Relaxed structures from a DFT study of an ordered monolayer of the alcohol C4H10O (R-OH → RO* + ½ H2, R = butyl) on bare Ir(111)

They can include metastable forms, forms that only their symmetry keeps from distorting, and reference structures, such as a clean host or a free molecule. Many lattices were held, and may come from another functional. Learned potentials proposed many of the starting structures, and made any amorphous part.

A slab (4 C, 9 H, 12 Ir and 1 O atoms), relaxed in rev-vdW-DF2 with the first 6 atoms held:
26
Lattice="-4.0664 -2.3477 0 0 -4.6954 0 0 0 30" pbc="T T F"
Ir -2.711 -3.13 1
Ir 0 -3.13 1
Ir -1.355 -0.783 1
Ir -1.355 -3.913 3.213
Ir -2.711 -1.565 3.213
Ir 0 -1.565 3.213
Ir -2.696 -4.709 5.439
Ir -1.351 -2.348 5.418
Ir -0.006 -0.011 5.442
Ir -4.042 -5.479 7.617
Ir -2.7 -3.135 7.589
Ir -1.338 -0.787 7.721
H -0.199 -2.77 9.639
O -1.154 -0.9 9.725
H -1.916 -2.791 10.149
C -0.99 -2.168 10.259
H -3.605 -6.398 11.633
H -3.611 -3.897 11.721
C -0.488 -2.124 11.696
H -1.209 -4.091 12.181
C -0.27 -3.518 12.266
H -1.222 -1.572 12.309
C -3.866 -5.846 13.719
H -2.921 -5.286 13.827
H -3.696 -2.17 14.101
H -0.546 -3.015 14.373

A slab (4 C, 9 H, 12 Ir and 1 O atoms), relaxed in rev-vdW-DF2 with the first 6 atoms held:
26
Lattice="-4.0664 -2.3477 0 0 -4.6954 0 0 0 30" pbc="T T F"
Ir -2.711 -3.13 1
Ir 0 -3.13 1
Ir -1.355 -0.783 1
Ir -1.355 -3.913 3.213
Ir -2.711 -1.565 3.213
Ir 0 -1.565 3.213
Ir -1.344 -2.346 5.384
Ir -2.686 -4.715 5.459
Ir 0 -4.666 5.457
Ir -2.688 -3.122 7.563
Ir -0.011 -3.118 7.68
Ir -1.349 -0.811 7.681
O -0.729 -1.979 9.408
H -3.031 -3.259 9.871
C -3.892 -3.771 10.376
H -2.696 -5.518 10.766
H -0.386 -0.639 10.921
C -3.387 -4.851 11.315
H -0.178 -3.126 11.621
H -1.846 -3.66 12.245
C -2.716 -4.261 12.556
H -3.407 -3.551 13.043
H -1.623 -1.375 13.093
C -2.286 -5.326 13.562
H -3.161 -5.869 13.958
H -1.75 -4.886 14.418

A slab (4 C, 9 H, 12 Ir and 1 O atoms), relaxed in rev-vdW-DF2 with the first 6 atoms held:
26
Lattice="-4.0664 -2.3477 0 0 -4.6954 0 0 0 30" pbc="T T F"
Ir -2.711 -3.13 1
Ir 0 -3.13 1
Ir -1.355 -0.783 1
Ir -1.355 -3.913 3.213
Ir -2.711 -1.565 3.213
Ir 0 -1.565 3.213
Ir -2.697 -4.7 5.429
Ir -0.007 -4.696 5.424
Ir -1.356 -2.335 5.444
Ir -4.046 -5.485 7.587
Ir -2.689 -3.128 7.615
Ir -1.32 -0.804 7.732
H -3.117 -3.152 9.663
O -1.15 -0.699 9.734
H -3.957 -4.649 10.168
C -4.034 -3.536 10.275
H -3.865 -6.671 11.74
H -1.694 -3.215 11.675
C -3.837 -3.079 11.714
H -2.496 -4.687 12.207
C -2.526 -3.587 12.298
H -0.622 -1.093 12.318
C -2.325 -3.177 13.755
H -2.333 -2.079 13.868
H -1.363 -3.546 14.147
H -3.126 -3.581 14.397

A slab (8 C, 18 H, 28 Ir and 2 O atoms), relaxed in rev-vdW-DF2 with the first 14 atoms held:
56
Lattice="-9.4882 -2.3477 0 0 -4.6954 0 0 0 30" pbc="T T F"
Ir -6.777 -5.478 1
Ir -4.066 -5.478 1
Ir -8.133 -3.13 1
Ir -5.422 -3.13 1
Ir -2.711 -3.13 1
Ir 0 -3.13 1
Ir -1.355 -0.783 1
Ir -8.133 -6.261 3.213
Ir -6.777 -3.913 3.213
Ir -4.066 -3.913 3.213
Ir -1.355 -3.913 3.213
Ir -5.422 -1.565 3.213
Ir -2.711 -1.565 3.213
Ir 0 -1.565 3.213
Ir -8.135 -4.69 5.433
Ir -5.41 -4.703 5.441
Ir -2.723 -4.705 5.434
Ir -9.481 -2.358 5.426
Ir -6.791 -2.353 5.443
Ir -1.356 -2.353 5.416
Ir -4.069 -2.346 5.428
Ir -6.778 -5.46 7.585
Ir -5.439 -3.118 7.62
Ir -2.694 -3.131 7.601
Ir -0.025 -3.117 7.624
Ir -1.382 -0.788 7.602
Ir -4.069 -5.477 7.72
Ir -8.148 -3.104 7.717
H -9.251 -5.783 9.574
H -5.271 -2.762 9.58
O -4.282 -5.604 9.728
O -8.353 -2.992 9.73
H -3.57 -2.821 10.145
C -8.504 -6.413 10.242
H -7.564 -5.811 10.174
C -4.478 -2.175 10.24
H -1.672 -4.054 10.906
H -1.061 -0.966 11.295
H -6.344 -3.86 11.448
C -9.126 -6.413 11.631
C -1.067 -4.613 11.646
C -5.039 -2.168 11.657
H -5.877 -1.455 11.707
H -4.682 -4.269 11.865
H -9.113 -5.369 11.999
C -5.492 -3.558 12.086
H -8.479 -2.309 12.308
H -4.251 -1.796 12.341
H -2.744 -4.895 13.019
C -1.711 -4.516 13.027
H -1.743 -3.469 13.376
C -5.876 -3.637 13.561
H -6.235 -4.645 13.828
H -6.677 -2.921 13.81
H -1.146 -0.401 13.776
H -5.015 -3.407 14.21

A slab (8 C, 18 H, 28 Ir and 2 O atoms), relaxed in rev-vdW-DF2 with the first 14 atoms held:
56
Lattice="-9.4882 -2.3477 0 0 -4.6954 0 0 0 30" pbc="T T F"
Ir -6.777 -5.478 1
Ir -4.066 -5.478 1
Ir -8.133 -3.13 1
Ir -5.422 -3.13 1
Ir -2.711 -3.13 1
Ir 0 -3.13 1
Ir -1.355 -0.783 1
Ir -8.133 -6.261 3.213
Ir -6.777 -3.913 3.213
Ir -4.066 -3.913 3.213
Ir -1.355 -3.913 3.213
Ir -5.422 -1.565 3.213
Ir -2.711 -1.565 3.213
Ir 0 -1.565 3.213
Ir -9.485 -7.041 5.4
Ir -8.109 -4.698 5.446
Ir -6.77 -2.339 5.436
Ir -4.066 -2.348 5.397
Ir -1.358 -2.339 5.413
Ir -5.411 -4.717 5.469
Ir -2.716 -4.667 5.455
Ir -5.441 -3.158 7.586
Ir -8.158 -3.123 7.616
Ir -0.021 -3.13 7.608
Ir -1.322 -0.756 7.584
Ir -6.811 -5.485 7.726
Ir -4.066 -5.522 7.664
Ir -2.719 -3.122 7.673
O -3.297 -1.935 9.385
O -6.8 -5.533 9.739
H -5.075 -3.028 9.732
H -7.89 -2.633 9.769
H -9.384 -5.274 10.24
C -4.241 -2.505 10.299
C -7.595 -6.459 10.44
H -3.168 -4.337 10.641
H -4.724 -1.668 10.832
C -8.85 -5.837 11.039
C -3.58 -3.497 11.233
H -6.97 -2.217 11.242
H -0.045 -4.299 11.354
H -2.723 -3.001 11.724
H -5.393 -4.54 11.77
H -7.885 -4.1 11.881
H -0.936 -1.469 12.136
C -8.543 -4.917 12.222
C -4.57 -4.009 12.284
H -5.036 -3.148 12.799
H -3.414 -1.082 12.839
C -0.313 -2 12.875
H -7.961 -5.485 12.973
C -3.908 -4.918 13.319
H -0.93 -2.803 13.311
H -0.068 -1.29 13.682
H -3.137 -4.373 13.889
H -4.643 -5.309 14.041

A slab (8 C, 18 H, 28 Ir and 2 O atoms), relaxed in rev-vdW-DF2 with the first 14 atoms held:
56
Lattice="-9.4882 -2.3477 0 0 -4.6954 0 0 0 30" pbc="T T F"
Ir -6.777 -5.478 1
Ir -4.066 -5.478 1
Ir -8.133 -3.13 1
Ir -5.422 -3.13 1
Ir -2.711 -3.13 1
Ir 0 -3.13 1
Ir -1.355 -0.783 1
Ir -8.133 -6.261 3.213
Ir -6.777 -3.913 3.213
Ir -4.066 -3.913 3.213
Ir -1.355 -3.913 3.213
Ir -5.422 -1.565 3.213
Ir -2.711 -1.565 3.213
Ir 0 -1.565 3.213
Ir -8.124 -4.688 5.413
Ir -5.419 -4.697 5.398
Ir -2.714 -4.697 5.397
Ir -0.01 -4.687 5.413
Ir -4.068 -2.376 5.475
Ir -6.768 -2.319 5.462
Ir -1.364 -2.319 5.46
Ir -4.067 -5.523 7.567
Ir -9.453 -5.443 7.59
Ir -8.169 -3.093 7.592
Ir -6.767 -5.455 7.682
Ir -5.419 -3.162 7.679
Ir -2.716 -3.16 7.68
Ir -1.366 -0.761 7.683
O -6.011 -4.354 9.396
O -2.121 -4.36 9.394
H -7.745 -3.285 9.924
H -0.388 -3.292 9.922
C -6.88 -3.817 10.403
C -1.251 -3.826 10.401
H -5.739 -2.021 10.708
H -2.399 -2.037 10.712
H -7.297 -4.676 10.963
H -0.833 -4.686 10.958
C -6.114 -2.872 11.31
C -2.016 -2.885 11.313
H -5.224 -3.4 11.701
H -2.901 -3.419 11.708
H -7.845 -6.509 12.068
H -0.288 -1.816 12.058
C -6.977 -2.37 12.471
C -1.149 -2.377 12.468
H -5.74 -5.321 12.917
H -2.423 -0.66 12.905
H -7.398 -3.233 13.02
H -0.719 -3.236 13.016
C -6.193 -6.18 13.44
C -1.936 -1.493 13.437
H -5.372 -2.053 13.909
H -2.73 -2.071 13.938
H -6.835 -5.79 14.245
H -1.287 -1.066 14.218

A slab (4 C, 9 H, 16 Ir and 1 O atoms), relaxed in rev-vdW-DF2 with the first 8 atoms held:
30
Lattice="-5.4218 0 0 0 -4.6954 0 0 0 30" pbc="T T F"
Ir -2.711 -3.13 1
Ir 0 -3.13 1
Ir -4.066 -0.783 1
Ir -1.355 -0.783 1
Ir -4.066 -3.913 3.213
Ir -1.355 -3.913 3.213
Ir -2.711 -1.565 3.213
Ir 0 -1.565 3.213
Ir -1.358 -2.35 5.41
Ir -4.061 -2.335 5.437
Ir -5.404 -0.004 5.439
Ir -2.718 -0.004 5.427
Ir -2.692 -3.118 7.614
Ir -0.014 -3.112 7.594
Ir -1.338 -0.786 7.597
Ir -4.067 -0.757 7.709
H -2.87 -3.57 9.651
O -3.913 -0.705 9.708
C -3.54 -4.215 10.345
H -4.418 -3.557 10.538
H -0.861 -0.207 10.567
H -1.868 -1.631 10.79
C -1.52 -0.715 11.298
C -2.729 -4.526 11.598
H -2.414 -3.57 12.058
H -5.294 -1.736 12.293
H -3.391 -0.332 12.328
C -0.726 -1.087 12.547
H -0.333 -0.191 13.058
H -1.357 -1.628 13.273

A slab (4 C, 9 H, 16 Ir and 1 O atoms), relaxed in rev-vdW-DF2 with the first 8 atoms held:
30
Lattice="2.7109 4.6954 0 -2.7109 4.6954 0 0 0 30" pbc="T T F"
Ir 0 1.565 1
Ir -1.355 3.913 1
Ir 1.355 3.913 1
Ir 0 6.261 1
Ir 0 3.13 3.213
Ir -1.355 5.478 3.213
Ir 1.356 5.478 3.213
Ir 0 7.826 3.213
Ir 1.351 2.353 5.435
Ir 0.001 4.693 5.428
Ir 2.695 4.687 5.442
Ir 1.352 7.041 5.42
Ir -0.004 1.555 7.605
Ir -1.338 3.909 7.603
Ir 0.015 6.25 7.617
Ir 1.378 3.889 7.718
O 1.274 3.719 9.712
H -0.152 6.742 9.74
H -1.484 4.098 10.186
C -0.55 7.579 10.411
C -2.087 3.644 11.006
H -0.629 2.074 11.235
H -1.121 7.053 11.203
H -2.498 4.488 11.593
C -1.194 2.77 11.883
H 0.366 4.272 12.108
H 0.886 6.834 12.538
C -0.244 3.606 12.74
H 0.437 2.975 13.334
H -0.811 4.236 13.445

A slab (4 C, 9 H, 16 Ir and 1 O atoms), relaxed in rev-vdW-DF2 with the first 8 atoms held:
30
Lattice="2.7109 4.6954 0 -2.7109 4.6954 0 0 0 30" pbc="T T F"
Ir 0 1.565 1
Ir -1.355 3.913 1
Ir 1.355 3.913 1
Ir 0 6.261 1
Ir 0 3.13 3.213
Ir -1.355 5.478 3.213
Ir 1.356 5.478 3.213
Ir 0 7.826 3.213
Ir -1.354 2.348 5.415
Ir 1.358 2.354 5.414
Ir 0.002 4.697 5.415
Ir -2.682 4.714 5.484
Ir 1.379 3.935 7.599
Ir -0.045 6.239 7.59
Ir -0.026 1.58 7.683
Ir -1.362 3.88 7.686
O -0.724 2.669 9.43
H 0.901 3.948 9.821
H -1.093 6.304 10.243
C 0.222 3.223 10.356
C 1.077 2.171 11.033
H -0.359 3.821 11.086
H -0.045 8.266 11.436
H 0.437 1.444 11.566
H 0.887 5.961 11.803
C -0.627 7.505 11.991
C 0.326 6.477 12.598
H 1.546 3.348 12.793
H -0.225 5.716 13.176
H 1.055 6.949 13.277
